Calculated properties

| Formula | Space group | Case | Theory | EA [eV] | experiment |
|---|---|---|---|---|---|
| α-quartz GeO2 | P3121 | (01-11) surface, ending in O over GeO, from the bulk band edges | r²SCAN | 5.94 | - |
| BiAsO4 | P21/c | (001) surface, ending in O over 2 O, from the bulk band edges | HSE | 3.96 | - |
| (111)-oriented AgAuP3 surface | No. 12 | terminated by a half layer of Ag over P, from the bulk band edges | HSE | 4.55 | - |
| barium titanate (BaTiO3) | No. 20 | (001) slab, terminated by BaO2 (out of BaO3) over Ti, from the bulk band edges | HSE | 1.85 | BaTiO3 (P4mm): electron affinity = 3.82 eV |
| LuAP (LuAlO3) | No. 74 | (121) slab, terminated by 2 O over O, from the bulk band edges | r²SCAN | 1.92 | - |
| (0001)-oriented Ba3Co(CN)3 surface | No. 176 | terminated by Ba3Co(CN)3 over Ba3Co(CN)3, from the bulk band edges | HSE | 1.09 | - |
| (121)-oriented Ca3AsN surface | No. 62 | terminated by 4 Ca over Ca, from the bulk band edges | HSE | 0.35 | - |
| chromium pentafluoride (CrF5) | No. 57 | (010) slab, terminated by 2 F over F and Cr, from the bulk band edges | r²SCAN+U+rVV10 | 8.25 | - |
| (110)-oriented CsMnF4 surface | No. 85 | terminated by F over F and CsMn, from the bulk band edges | HSE | 3.72 | - |
| calcium peroxide (CaO2) | No. 33 | (110) slab, terminated by O over O and CaO, from the bulk band edges | r²SCAN | 0.96 | - |
| Mg2B24C | P-4n2 | (110) surface, ending in half a plane of B over 2 B, from the bulk band edges | HSE | 3.62 | - |
| yttrium hydroxysulfate (Y(SO4)(OH)) | No. 14 | (100) slab, terminated by OH over O and O, from the bulk band edges | r²SCAN | 1.60 | - |
| Ag2GeTeS2 | Imm2 | (010) surface, ending in Ag over S, from the bulk band edges | HSE | 4.60 | - |
| (101)-oriented SrCuSF surface | No. 129 | terminated by Sr over CuF, from the bulk band edges | HSE | 0.14 | - |
| CsTi2Cl7 | P21/m | (100) surface, ending in Cs over Cl, from the bulk band edges | HSE | 3.21 | - |
| (10-1)-oriented RbVP2S7 surface | No. 5 | terminated by S over P, S, S and RbVS, from the bulk band edges | r²SCAN+rVV10 | 4.69 | - |
| (110)-oriented YMgScSe4 surface | No. 74 | terminated by a half layer of Mg over Se, from the bulk band edges | HSE | 3.91 | - |
| silica (SiO2) | No. 122 | (110) slab, terminated by O over Si, from the bulk band edges | HSE | 3.45 | SiO2 (amorphous): electron affinity = 0.9 eV (300 K, approximate) |
| (11-20)-oriented AuRuF6 surface | No. 148 | terminated by F over F, F and AuRu, from the bulk band edges | HSE | 7.62 | - |
| (001)-oriented La2Si3O9 surface | No. 12 | terminated by a half layer of O over 2 O and Si, from the bulk band edges | HSE | 1.38 | - |
| barium calcium tungstate (Ba2CaWO6) | No. 87 | (110) slab, terminated by O over 2 Ba, from the bulk band edges | r²SCAN | 1.14 | - |
| BYNO (Ba2YNbO6) | No. 225 | (100) slab, terminated by YNbO4 over O, from the bulk band edges | r²SCAN | 1.94 | - |
| (100)-oriented LiGe2N3 surface | No. 36 | terminated by N over Ge, from the bulk band edges | r²SCAN | 3.60 | - |
| calcium thiogallate (CaGa2S4) | No. 70 | (010) slab, terminated by S over Ga, from the bulk band edges | r²SCAN | 3.62 | - |
| (001)-oriented Ba2MoO5 surface | No. 1 | terminated by O over MoO, from the bulk band edges | HSE | 3.08 | - |
| Ca4MgSe5 | R-3m | (10-14) surface, ending in Se (out of CaSe) over Ca (out of CaSe), Se (out of CaSe), Ca (out of CaSe) and MgSe, from the bulk band edges | HSE | 3.19 | - |
| magnesium dimolybdate (MgMo2O7) | No. 14 | (001) slab, terminated by O over a half layer of O and Mo, from the bulk band edges | r²SCAN | 5.19 | - |
| (001)-oriented Ba2In5P5 surface | No. 62 | terminated by InP over In and P, from the bulk band edges | HSE | 3.50 | - |
| (211)-oriented alpha-calcium nitride surface | - | terminated by a half layer of Ca2N2 over CaN, from the bulk band edges | r²SCAN | 1.62 | - |
| (20-1)-oriented Ba2Sb2O2Se3 surface | No. 12 | terminated by Se over Sb, from the bulk band edges | HSE | 3.19 | - |
| (100)-oriented C4H3KN2O4 surface | No. 15 | terminated by 4 N over OH, from the bulk band edges | r²SCAN+rVV10 | 3.34 | - |
| (100)-oriented Zn4SeS3 surface | No. 215 | terminated by a half layer of Zn over 2 S, from the bulk band edges | HSE | 3.14 | - |